Computed values

At the SCAN level, BGa3Sb4 (space group R3m, No. 160) shows an electronic density of states near the Fermi level (within about 0.2 eV) of 0.044 states/eV per atom.
At the PBEsol level, Pt5Rh3 (space group I4/mmm, No. 139) shows an electronic density of states near the Fermi level (within about 0.2 eV) of 1.746 states/eV per atom.